Within WC, Sc$_6$InGaN$_8$ (space group C2) (remark: doubtful: it includes the strain energy of another functional's geometry) is found to have an energy of mixing from Sc3InN4 and Sc3GaN4 in the C2/c structure of 7.035 meV/atom.